First-principles data

According to HSE06 with spin–orbit coupling, CB electrons in NaNiIO6 [P312, no. 149] has a Seebeck coefficient (1e+18 cm⁻³ doping, 600 K) of -780 uV/K, a Seebeck coefficient (1e+19 cm⁻³ doping, 600 K) of -582 uV/K, a Seebeck coefficient (1e+20 cm⁻³ doping, 600 K) of -384 uV/K and a Seebeck coefficient (1e+21 cm⁻³ doping, 600 K) of -192 uV/K.

At the HSE06 with spin–orbit coupling level, electrons in CaVSbO6 [P-31c] shows a Seebeck coefficient (1e+18 cm⁻³ doping, 600 K) of -669 uV/K, a Seebeck coefficient (1e+19 cm⁻³ doping, 600 K) of -471 uV/K, a Seebeck coefficient (1e+20 cm⁻³ doping, 600 K) of -274 uV/K and a Seebeck coefficient (1e+21 cm⁻³ doping, 600 K) of -93 uV/K.

According to r2SCAN with spin–orbit coupling, hole carriers in SrYAuSe3 [P21/m, no. 11] (remark: The undoped crystal's own electrons and holes change the coefficient by 10 μV/K or more up to 10¹⁹ per cm³ at 600 K and up to 10¹⁹ at 900 K, and the second set's often at heavier doping and lower temperature too. Those values, of which some even have their sign reversed, hang on the gap, and on giving electrons and holes the same relaxation time. r2SCAN usually makes a gap too narrow. HSE06 gives these bands a gap of 0.91 eV) has a Seebeck coefficient (1e+18 cm⁻³ doping, 600 K) of 70 uV/K, a Seebeck coefficient (1e+19 cm⁻³ doping, 600 K) of 374 uV/K, a Seebeck coefficient (1e+20 cm⁻³ doping, 600 K) of 204 uV/K and a Seebeck coefficient (1e+21 cm⁻³ doping, 600 K) of 36 uV/K.

At the HSE06 with spin–orbit coupling level, electrons in Ca3WO6 [P21/c] shows a Seebeck coefficient (1e+18 cm⁻³ doping, 600 K) of -678 uV/K, a Seebeck coefficient (1e+19 cm⁻³ doping, 600 K) of -481 uV/K, a Seebeck coefficient (1e+20 cm⁻³ doping, 600 K) of -292 uV/K and a Seebeck coefficient (1e+21 cm⁻³ doping, 600 K) of -140 uV/K.

At the r2SCAN with spin–orbit coupling level, CB electrons in Mg3Zr2TiN6 [C2/m, no. 12] (remark: The undoped crystal's own electrons and holes change the coefficient by 10 μV/K or more up to 10¹⁸ per cm³ at 900 K, and the second set's often at heavier doping and lower temperature too. Those values hang on the gap, and on giving electrons and holes the same relaxation time. r2SCAN usually makes a gap too narrow. HSE06 gives these bands a gap of 1.72 eV) shows a Seebeck coefficient (1e+18 cm⁻³ doping, 600 K) of -604 uV/K, a Seebeck coefficient (1e+19 cm⁻³ doping, 600 K) of -407 uV/K, a Seebeck coefficient (1e+20 cm⁻³ doping, 600 K) of -220 uV/K and a Seebeck coefficient (1e+21 cm⁻³ doping, 600 K) of -74 uV/K.

At the HSE06 with spin–orbit coupling level, CB electrons in KAsF6 [R-3, no. 148] shows a Seebeck coefficient (1e+18 cm⁻³ doping, 600 K) of -560 uV/K, a Seebeck coefficient (1e+19 cm⁻³ doping, 600 K) of -362 uV/K, a Seebeck coefficient (1e+20 cm⁻³ doping, 600 K) of -177 uV/K and a Seebeck coefficient (1e+21 cm⁻³ doping, 600 K) of -51 uV/K.

According to r2SCAN with spin–orbit coupling, CB electrons in Mg2Si [Pnma, no. 62] (remark: The undoped crystal's own electrons and holes change the coefficient by 10 μV/K or more up to 10²⁰ per cm³ at 300 K, up to 10²¹ at 600 K and up to 10²¹ at 900 K, and the second set's often at heavier doping and lower temperature too. Those values, of which some even have their sign reversed, hang on the overlap, and on giving electrons and holes the same relaxation time. r2SCAN can close a real gap) has a Seebeck coefficient (1e+18 cm⁻³ doping, 600 K) of 9 uV/K, a Seebeck coefficient (1e+19 cm⁻³ doping, 600 K) of 9 uV/K, a Seebeck coefficient (1e+20 cm⁻³ doping, 600 K) of 6 uV/K and a Seebeck coefficient (1e+21 cm⁻³ doping, 600 K) of -22 uV/K.

According to r2SCAN with spin–orbit coupling, CB electrons in ordered BaSe0.2S0.8 [Immm, no. 71] has a Seebeck coefficient (1e+18 cm⁻³ doping, 600 K) of -591 uV/K, a Seebeck coefficient (1e+19 cm⁻³ doping, 600 K) of -394 uV/K, a Seebeck coefficient (1e+20 cm⁻³ doping, 600 K) of -205 uV/K and a Seebeck coefficient (1e+21 cm⁻³ doping, 600 K) of -65 uV/K.